{"formula": "ScGaN2", "sg": "P-4m2", "case": "O substituting for N, 25% O", "xc": "rSCAN", "theoretical maximum gap around the Fermi energy [eV]": 2.233, "theoretical energy gap between occupied and unoccupied states [eV]": 0.000}
{"formula": "niobium(IV) sulfide (NbS2)", "sg": "No. 136", "case": "(110)-oriented surface, slab thickness = 8.5 Å", "xc": "GGA-PBE", "DOS within ~0.2 eV of E_F [states/eV per atom]": 0.671}
{"formula": "molybdenum monoarsenide (MoAs)", "case": "(001) thin film, thickness ~10 Å, Nb replacing the outermost Mo atoms", "xc": "GGA-PBE", "WF [eV]": 3.11}
{"formula": "CaF2", "sg": "Fm-3m", "case": "(111) surface, 6.2 Å film", "xc": "GGA-PBEsol", "ionization potential [eV]": 8.06, "measured": "CaF2 (Fm-3m): ionisation energy = 11.96 eV (printed as work function, Fermi energy plus half the gap)"}
{"formula": "tungsten tantalum nitride (WTaN2)", "sg": "No. 187", "case": "neutral vacant nitrogen site (VN), supercell of 36 atoms", "xc": "r²SCAN", "DOS within ~0.4 eV of E_F [states/eV per atom]": 0.287}
{"formula": "CsCl-type RhMg(110) surface", "case": "slab thickness = 10.9 Å", "xc": "GGA-PBE", "remark": "doubtful: it includes the strain energy of another functional's geometry", "surface energy per unit area [J m⁻²]": 1.50}
{"formula": "tin silicide (SnSi3)", "sg": "No. 156", "case": "(11-20)-oriented surface, 8.1-Å-thick slab passivated with hydrogen", "xc": "SevenNet-0 (machine-learned potential)", "γ (relative to bulk and molecular H2) [J m⁻²]": 0.027}
{"formula": "Hf3CN2", "sg": "No. 164", "xc": "vdW-DF-cx", "DOS within ~0.4 eV of E_F [states/eV per atom]": 0.277}
{"formula": "Si3GeSn2", "sg": "Imm2", "xc": "HSE06@PBE", "theoretical bandgap [eV]": 0.75}
{"formula": "indium gallium phosphide (In3GaP4)", "sg": "No. 38", "case": "neutral vacant phosphorus site (VP) (next to 1 Ga and 3 In), 32-atom supercell, referenced to the pure elements", "xc": "GGA-PBEsol", "formation energy [eV]": 2.38}
{"formula": "gold copper antimonide (AuCuSb)", "sg": "No. 25", "case": "neutral antimony interstitial (Sb_i), supercell of 24 atoms", "xc": "r²SCAN", "DOS within ~0.4 eV of E_F [states/eV per atom]": 0.331}
{"formula": "hafnium zirconium selenide (HfZrSe4)", "sg": "No. 12", "case": "2D form, number of layers: 2", "xc": "GGA-PBEsol", "EA [eV]": 5.21}
{"formula": "GeSi5N8", "sg": "No. 6", "case": "neutral vacant nitrogen site (VN) (site 1 of 8), 28-atom supercell, referenced to the pure elements", "xc": "MACE-MPA-0+D3(BJ) (machine-learned potential)", "formation energy [eV]": 3.83}
{"formula": "Si5Ge3", "sg": "P1", "case": "neutral Si vacancy (site 2 of 5), 32-atom cell, Ge-rich", "xc": "vdW-DF-cx", "remark": "doubtful: it includes the strain energy of another functional's geometry", "formation energy [eV]": 2.75}
{"formula": "platinum palladium silicide (PtPdSi)", "sg": "No. 12", "xc": "SevenNet-l3i5 (machine-learned potential)", "remark": "doubtful", "bulk modulus B [GPa]": 190}
{"formula": "zinc-blende CdSe", "sg": "F-43m", "case": "(110) surface, 13.2 Å film", "xc": "GGA-PBE", "ionization potential [eV]": 5.69, "measured": "CdSe (wurtzite, P63mc): ionisation energy = 6.62 eV ((110) face, photothreshold)"}
{"formula": "SnGeSTe(010) surface", "sg": "No. 8", "case": "slab thickness = 4.2 Å", "xc": "GGA-PBEsol", "EA [eV]": 3.86}
{"formula": "Zr3SiO8", "sg": "Cmmm", "xc": "r²SCAN", "unit cell dimension a [Å]": 6.628, "lattice parameter b [Å]": 6.644, "unit-cell parameter c [Å]": 6.262}
{"formula": "gallium aluminum nitride (GaAl5N6)", "sg": "No. 8", "case": "neutral vacant nitrogen site (VN) (site 6 of 6), 36-atom supercell, referenced to the pure elements", "xc": "DFT-LDA", "remark": "doubtful: it includes the strain energy of another functional's geometry", "formation energy [eV]": 6.59}
{"formula": "B2 CdSr(110) surface", "case": "slab thickness = 11.2 Å", "xc": "GGA-PBEsol", "WF [eV]": 2.85}
{"formula": "TiSi3O8", "sg": "No. 71", "case": "nitrogen substitutional on oxygen (NO) (site 2 of 3), sublattice concentration 1/24", "xc": "GGA-PBEsol", "substitution energy E_sub [eV]": 4.83}
{"formula": "Ti3Cu2Al intermetallic", "sg": "No. 59", "case": "(010)-oriented surface, slab thickness = 12.5 Å", "xc": "r²SCAN", "theoretical bandgap [eV]": 0.00}
{"formula": "Si2CO6", "sg": "No. 21", "xc": "GGA-PBEsol", "ρ_calc [g/cc]": 2.617, "mean distance to the closest neighbouring atom [Å]": 1.479, "unit cell dimension a [Å]": 4.890, "lattice parameter b [Å]": 8.119, "unit-cell parameter c [Å]": 5.249, "average distance between C and its 4 nearest neighbours [Å]": 1.375}
{"formula": "rubidium yttrium sulfide (RbYS2)", "sg": "No. 166", "case": "neutral vacant rubidium site (VRb), 28-atom supercell, referenced to the pure elements", "xc": "optB88-vdW", "remark": "doubtful: it includes the strain energy of another functional's geometry", "formation energy [eV]": 3.69}
{"formula": "half-Heusler SnPdZr", "case": "neutral oxygen in an interstitial position (O_i), 24-atom supercell, referenced to the pure elements", "xc": "LAK", "remark": "doubtful: it includes the strain energy of another functional's geometry", "formation energy [eV]": -1.06}
{"formula": "TiZrHf2N4Br4", "sg": "No. 42", "case": "2D form, number of layers: 1", "xc": "r2SCAN+D3(BJ)", "remark": "doubtful", "ionization potential [eV]": 6.67}
{"formula": "anatase-type zirconium(IV) oxide(001) surface", "case": "slab thickness = 10.8 Å", "xc": "DFT-LDA", "ionization potential [eV]": 6.28}
{"formula": "Ga4P3As", "sg": "No. 38", "xc": "GGA-PBE", "ρ_calc [g/cc]": 4.308, "mean distance to the closest neighbouring atom [Å]": 2.395, "unit cell dimension a [Å]": 3.936, "lattice parameter b [Å]": 7.869, "unit-cell parameter c [Å]": 11.12, "average distance between Ga and its 4 nearest neighbours [Å]": 2.409}
{"formula": "MoVS2Se2", "sg": "No. 187", "case": "neutral vacant selenium site (Va_Se), supercell of 24 atoms", "xc": "PBE+D3(BJ)", "DOS within ~0.4 eV of E_F [states/eV per atom]": 0.264, "total magnetic moment per cell [Bohr magnetons]": 0.000, "maximum site-projected spin moment [Bohr magnetons]": 0.000}
{"formula": "WTiTe3Se", "case": "sheet", "xc": "WC", "formation energy from the elements [eV atom⁻¹]": -0.40}
{"formula": "indium scandium aluminum nitride (InScAl4N6)", "sg": "No. 156", "case": "neutral scandium on the aluminum site (ScAl) (site 3 of 4), supercell of 36 atoms", "xc": "GGA-PBEsol", "mean radial displacement of the defect's first coordination shell (positive outward) [Å]": 0.143, "greatest distance moved by any host atom [Å]": 0.161}
{"formula": "PdNiSi2", "sg": "Pmm2", "case": "(110) surface, 6.8 Å film", "xc": "DFT-LDA", "remark": "doubtful: it includes the strain energy of another functional's geometry", "surface energy per unit area [J m⁻²]": 1.16}